DFT results

[HSE06 on r2SCAN geometries] amorphous multicomponent oxide with In, Ga and Zn cations in a mole ratio of 3:1:1, O atom (bonded to 3 In and 1 Zn at 1.92 to 2.28 Å), quenched structure 6, no defects (remark: such values missed their lab check; a learned potential made the glass): quadrupole coupling C_Q of ¹⁷O = -1.03 MHz
[LAK on r2SCAN geometries] amorphous multicomponent oxide with In, Ga and Zn cations in a mole ratio of 2:1:1, O atom (bonded to 2 In and 1 Zn; to 3 In and 1 Zn without the defect; 2.74 Å from the defect) at an O vacancy holding one H (charge -1; as H on metal; the missing O was bonded to 3 In and 1 Zn; nearest metals Zn at 1.7 Å, In at 1.9 Å, In at 2.0 Å, In at 2.4 Å and Ga at 3.7 Å) (remark: such values missed their lab check; a learned potential made the glass; it may ionize in a larger cell; metals trap two of the electrons, and in HSE06 such forms are almost never as stable as charge +1): quadrupole coupling C_Q of ¹⁷O = 4.59 MHz
[HSE06 on r2SCAN geometries] amorphous In-Ga oxide (In:Ga = 1:2), O atom (bonded to 2 In and 1 Ga at 1.84 to 2.17 Å), defect-free, quenched sample 7 (remark: such values missed their lab check; a learned potential made the glass): quadrupole coupling C_Q of ¹⁷O = 4.34 MHz
[r2SCAN] amorphous multicomponent oxide with In, Ga and Zn cations in a mole ratio of 5:1:6, O atom (bonded to 2 In and 2 Zn; 3.39 Å from the defect) at an O vacancy (charge 0; the missing O was bonded to 1 In and 2 Zn; nearest metals In at 1.3 Å, Zn at 1.7 Å, Zn at 2.7 Å, Zn at 2.8 Å and Zn at 3.2 Å) (remark: such values missed their lab check; a learned potential made the glass; includes a lasting rearrangement of the glass): quadrupole coupling C_Q of ¹⁷O = -2.89 MHz, field-gradient asymmetry η = 0.54
[r2SCAN] amorphous In-Zn oxide (In:Zn = 1:2), O atom (bonded to 2 In and 2 Zn at 2.02 to 2.15 Å), defect-free, quenched sample 5 (remark: such values missed their lab check; a learned potential made the glass): quadrupole coupling C_Q of ¹⁷O = -2.18 MHz, field-gradient asymmetry η = 0.59
[HSE06 on r2SCAN geometries] amorphous In-Ga oxide (In:Ga = 1:5), O atom (bonded to 2 Ga at 1.77 to 1.79 Å), defect-free, quenched sample 6 (remark: such values missed their lab check; a learned potential made the glass): quadrupole coupling C_Q of ¹⁷O = -4.71 MHz
[HSE06 on r2SCAN geometries] amorphous ternary oxide containing indium and gallium in a mole ratio of 2 to 1, O atom (bonded to 1 In and 2 Ga; 2.87 Å from the defect) at an O vacancy holding two H (charge +2; as one H on metal and a hydroxyl; the missing O was bonded to 2 In and 2 Ga; nearest metals Ga at 1.9 Å, In at 2.2 Å, In at 2.3 Å, Ga at 3.3 Å and Ga at 3.5 Å) (remark: such values missed their lab check; a learned potential made the glass): quadrupole coupling C_Q of ¹⁷O = 5.40 MHz
[LAK on r2SCAN geometries] a-In2O3, O atom (bonded to 3 In; 3.53 Å from the defect) at interstitial H (charge -1; as H on metal; nearest metals In at 1.9 Å, In at 2.0 Å, In at 2.8 Å, In at 3.0 Å and In at 3.3 Å) (remark: such values missed their lab check; a learned potential made the glass; usually not the lowest form at this charge): quadrupole coupling C_Q of ¹⁷O = 4.64 MHz
[r2SCAN] amorphous In-Ga-Zn oxide (In:Ga:Zn = 2:3:1), O atom (bonded to 2 In and 1 Ga; 2.56 Å from the defect) at interstitial H (charge +1; as a hydroxyl; nearest metals In at 2.5 Å, In at 2.6 Å, In at 2.8 Å, In at 2.9 Å and Ga at 3.1 Å) (remark: such values missed their lab check; a learned potential made the glass): quadrupole coupling C_Q of ¹⁷O = 6.31 MHz, field-gradient asymmetry η = 0.34
[r2SCAN] amorphous Ga-Zn oxide (Ga:Zn = 1:2), O atom (bonded to 2 Ga and 1 Zn; 3.86 Å from the defect) at interstitial H (charge -1; as H on metal; nearest metals Zn at 1.7 Å, Zn at 1.8 Å, Zn at 1.9 Å, Zn at 2.6 Å and Zn at 3.3 Å) (remark: such values missed their lab check; a learned potential made the glass; usually not the lowest form at this charge): quadrupole coupling C_Q of ¹⁷O = 4.71 MHz, field-gradient asymmetry η = 0.40
[r2SCAN] amorphous multicomponent oxide with In, Ga and Zn cations in a mole ratio of 2:1:2, O atom (bonded to 1 In and 2 Ga at 1.81 to 2.33 Å), quenched structure 5, no defects (remark: such values missed their lab check; a learned potential made the glass): quadrupole coupling C_Q of ¹⁷O = 5.31 MHz, field-gradient asymmetry η = 0.48
[HSE06 on r2SCAN geometries] a-Ga2O3, O atom (bonded to 3 Ga; 3.68 Å from the defect) at an O vacancy with one H 3.0 Å away (charge -1; as H on metal; the missing O was bonded to 3 Ga; the metals nearest to the vacant site are Ga at 1.0 Å, Ga at 1.8 Å, Ga at 2.5 Å, Ga at 3.0 Å and Ga at 3.2 Å) (remark: such values missed their lab check; a learned potential made the glass; metals trap two of the electrons; includes a lasting rearrangement of the glass; the sign means little, as η is near 1): quadrupole coupling C_Q of ¹⁷O = 4.55 MHz
[r2SCAN] amorphous ternary oxide containing indium and gallium in a mole ratio of 3 to 1, O atom (bonded to 4 In; to 3 In without the defect; 3.58 Å from the defect) at interstitial H (charge -1; as a hydroxyl; nearest metals In at 2.6 Å, In at 2.6 Å, In at 2.9 Å, In at 3.2 Å and In at 3.5 Å) (remark: such values missed their lab check; a learned potential made the glass; metals trap two of the electrons, and in HSE06 such forms are almost never as stable as charge +1): quadrupole coupling C_Q of ¹⁷O = 1.62 MHz, field-gradient asymmetry η = 0.53
[HSE06 on r2SCAN geometries] amorphous multicomponent oxide with In, Ga and Zn cations in a mole ratio of 1:4:1, O atom (bonded to 1 In and 2 Ga at 1.86 to 2.13 Å), quenched structure 8, no defects (remark: such values missed their lab check; a learned potential made the glass): quadrupole coupling C_Q of ¹⁷O = 5.96 MHz
[LAK on r2SCAN geometries] amorphous ternary oxide containing indium and zinc in a mole ratio of 1 to 3, O atom (bonded to 5 Zn; 2.96 Å from the defect) at interstitial H (charge -1; as H on metal; nearest metals Zn at 1.5 Å, Zn at 1.8 Å, Zn at 2.1 Å, Zn at 2.7 Å and Zn at 3.1 Å) (remark: such values missed their lab check; a learned potential made the glass; usually not the lowest form at this charge): quadrupole coupling C_Q of ¹⁷O = 1.77 MHz
[HSE06 on r2SCAN geometries] amorphous multicomponent oxide with In, Ga and Zn cations in a mole ratio of 3:2:1, O atom (bonded to 2 In and 1 Ga; to 3 In and 1 Ga without the defect; 3.14 Å from the defect) at an O vacancy holding one H (charge -1; as H on metal; the missing O was bonded to 4 In; nearest metals In at 1.9 Å, In at 2.1 Å, In at 2.4 Å, In at 2.9 Å and Ga at 3.5 Å) (remark: such values missed their lab check; a learned potential made the glass; it may ionize in a larger cell; metals trap two of the electrons, and in HSE06 such forms are almost never as stable as charge +1): quadrupole coupling C_Q of ¹⁷O = 4.91 MHz